{"compound": "ordered LaSe0.5S0.5", "space_group": "P4/mmm", "method": "r2SCAN meta-GGA", "density of states N(E) averaged over approximately E_F ± 0.4 eV [states/eV per atom]": 0.572}
{"compound": "alpha-Sn", "space_group": "Fd-3m", "system": "substitutional Al dopant (Al_Sn), Al doping level: 12.5%", "method": "DFT (PBEsol)", "density of states N(E) averaged over approximately E_F ± 0.4 eV [states/eV per atom]": 0.381}
{"compound": "Mg14CuAl", "space_group": "P-6m2", "system": "neutral Al-on-Mg antisite (next to 1 Al, 1 Cu and 10 Mg), 48-atom cell", "method": "DFT-LDA", "density of states N(E) averaged over approximately E_F ± 0.4 eV [states/eV per atom]": 0.316}
{"compound": "4Hb-TaSe2", "system": "Ga-on-Ta substitution (Ga_Ta) (site 2 of 2), substituted fraction x = 1/12", "method": "r2SCAN+rVV10", "density of states N(E) averaged over approximately E_F ± 0.4 eV [states/eV per atom]": 0.511}
{"compound": "CsAgCl3", "space_group": "I4/mmm", "method": "HSE06 hybrid DFT", "remark": "doubtful", "density of states N(E) averaged over approximately E_F ± 0.4 eV [states/eV per atom]": 0.183}
{"compound": "titanium nickel oxide Ti4Ni2O", "space_group": "Fd-3m", "method": "HSE06 hybrid DFT", "density of states N(E) averaged over approximately E_F ± 0.4 eV [states/eV per atom]": 0.401, "spin polarization near the Fermi level [%]": 25.34, "largest local magnetic moment (spin contribution) [μ_B]": 0.557}
{"compound": "C15 Co2La", "space_group": "Fd-3m", "method": "HSE06 hybrid DFT", "density of states N(E) averaged over approximately E_F ± 0.4 eV [states/eV per atom]": 0.817, "spin polarization near the Fermi level [%]": -54.06, "highest zone-center phonon frequency of the computed cell [cm^-1]": 179.8, "largest local magnetic moment (spin contribution) [μ_B]": 1.568}
{"compound": "magnesium yttrium platinum silicide Mg3Y3PtSi2", "space_group": "P31m", "system": "Zn-on-Si substitution (Zn_Si), substituted fraction x = 1/12", "method": "r2SCAN+D3(BJ)-ATM+SOC", "density of states N(E) averaged over approximately E_F ± 0.4 eV [states/eV per atom]": 0.390}
{"compound": "yttrium tungsten oxide YWO4", "space_group": "C2/c", "system": "Ba-on-Y substitution (Ba_Y), substituted fraction x = 1/4", "method": "DFT (PBEsol)", "remark": "doubtful: this method may have relaxed the cell to another structure than the given one", "density of states N(E) averaged over approximately E_F ± 0.4 eV [states/eV per atom]": 0.430}
{"compound": "Y6NiIn2", "space_group": "P-62m", "method": "DFT (PBEsol)", "density of states N(E) averaged over approximately E_F ± 0.4 eV [states/eV per atom]": 1.288}
{"compound": "Pd2Sn intermetallic", "space_group": "Pnma", "system": "Co-on-Sn substitution (Co_Sn), substituted fraction x = 1/8", "method": "r2SCAN meta-GGA", "density of states N(E) averaged over approximately E_F ± 0.4 eV [states/eV per atom]": 0.352, "spin polarization near the Fermi level [%]": -12.69, "cell spin magnetic moment [μ_B]": 2.245, "largest local magnetic moment (spin contribution) [μ_B]": 2.180}
{"compound": "Ba2Au3Ge", "space_group": "Pmm2", "system": "neutral Au vacancy (next to 1 Au and 2 Ge), 24-atom cell", "method": "HSE06 hybrid DFT", "density of states N(E) averaged over approximately E_F ± 0.4 eV [states/eV per atom]": 0.457}
{"compound": "barium rhodium boride BaRhB", "space_group": "P4/nmm", "method": "r2SCAN+SOC", "density of states N(E) averaged over approximately E_F ± 0.4 eV [states/eV per atom]": 0.547}
{"compound": "CaCuBi2 intermetallic", "space_group": "P4/nmm", "method": "DFT (PBEsol)", "remark": "doubtful", "density of states N(E) averaged over approximately E_F ± 0.4 eV [states/eV per atom]": 0.448}
{"compound": "strontium iron chromium oxide SrFeCr2O8", "space_group": "P-3", "system": "Cl-on-O substitution (Cl_O) (1-fold site), substituted fraction x = 1/24", "method": "r2SCAN meta-GGA", "density of states N(E) averaged over approximately E_F ± 0.4 eV [states/eV per atom]": 0.209, "spin polarization near the Fermi level [%]": -68.72, "cell spin magnetic moment [μ_B]": 15, "largest local magnetic moment (spin contribution) [μ_B]": 3.777}
{"compound": "TiHf4C2N3", "space_group": "Immm", "system": "S-on-C substitution (S_C), substituted fraction x = 1/6", "method": "SOGGA", "density of states N(E) averaged over approximately E_F ± 0.4 eV [states/eV per atom]": 0.330}